r2SCAN on r2SCAN+rVV10 geometries gives a surface Mo atom (bonded to O and 10 Mo, and to 2 F of the adsorbate; 1.1 Å below the adsorbate-free surface's top heavy atom) beside reacted ClF3 (split into Cl (on Mo) and 3 × F (on Mo)) on O(2×1)/Mo(110) with threefold-hollow adsorption at θ_O = 0.5 (coverage 0.89 per nm²) (remark: other products may be lower) a Bader charge of Mo (ground state) of 0.71 e and a Bader charge of Mo (with the core hole, counting its charge) of 0.26 e. r²SCAN predicts that amorphous La2O3 with one added Mo atom (charge +1, mean over cells) (remark: a learned potential made the glass; a saddle is unconfirmed) has a Bader charge of Mo (at the transition state of migration) of 0.91 e, a net spin moment (at the transition state of migration) of 3 μB, a distance from Mo to its nearest atom (at the transition state of migration) of 2.00 Å and a strain energy of the glass (at the transition state of migration) of 1.42 eV. r²SCAN predicts that an extra Mo atom in amorphous GeSe (charge +3, mean over cells' lowest sites) (remark: a learned potential made the glass) has a Bader charge of Mo of 1.04 e and a net spin moment of 2 μB. r2SCAN on r2SCAN+rVV10 geometries gives a Mo atom (bonded to 6 F, and to O of the surface) of intact adsorbed MoF6 on bare β-Ga2O3 (010) surface (coverage 0.73 per nm²) (remark: the surface is metastable, as it has a lower form; partly dissociated, with a bond stretched by over 18%; at best metastable, as a reacted form is lower; a bond of the surface opens) a Bader charge of Mo (ground state) of 3.04 e.